Computed values

Calculations on Si_Hf–Nb_Hf in m-hafnium(IV) oxide (charge 0, spin 1/2, about C1 symmetry, nucleus: Nb with 7 O at 2.01 to 2.27 Å, part of the defect and with the most spin) with r2SCAN on HSE06 geometries (remark: transition-metal guests' couplings missed their lab check; the orbital term is left out, and may be large; in a test radical the isotropic part was over 25% off the all-electron value) yield an anisotropic hyperfine constant b of ⁹³Nb (A∥ = a + 2b) of -91.6 MHz.
Calculations on Zn_Si–Pt_Si in diamond cubic elemental silicon (charge -1, spin 1/2, about Cs symmetry, nucleus: Si with 4 Si at 2.35 to 2.36 Å, 3.92 Å from the atom with the most spin, mean of 2 alike) with r2SCAN on HSE06 geometries (remark: sensitive to the k-mesh; rough, as it's sensitive to the k-mesh; the isotropic part lacks core polarization) yield a ²⁹Si Fermi contact term of -26.7 MHz and an A_dip(²⁹Si) (A∥ = A_iso + 2A_dip) of -3.73 MHz.